First-principles data

N in an interstitial position in IGZO in P2/m (ordered-cation model, N↑ − N↓ equivalent to 0 μB at q = +5 and 1 μB at q = +4) was studied in HSE06 hybrid DFT (remark: one charge is never the lowest (negative U); an unsure charge correction), where its generalized coordinate change ΔQ, charge states +5/+4 equals 3.95 amu^½ Å and its ΔR<sub>max</sub> between charge states +5 and +4 equals 0.23 Å.